{"formula": "Mo(110) (bare) vs. AlN(0001) (top Al atoms: 75% NH2, 25% NH3)", "case": "initial uptake of dicarbonyl(methylcyclopentadienyl)(nitrosyl)molybdenum with no inhibitor, precursor supplied at 10 Pa", "xc": "transition-state theory on optB88-vdW//r2SCAN+rVV10 (no better than guessing on published processes)", "remark": "r2SCAN+rVV10 missed its lab check on sticking probabilities; first steps on ideal surfaces, not a film's selectivity; this approach missed its lab check on selectivity; uptake on Mo(110) may be too high", "decadic logarithm of the uptake rate ratio r(Mo(110))/r(AlN) at 150 °C": 16.1, "decadic logarithm of the uptake rate ratio r(Mo(110))/r(AlN) at 250 °C": 14.0, "decadic logarithm of the uptake rate ratio r(Mo(110))/r(AlN) at 350 °C": 12.5}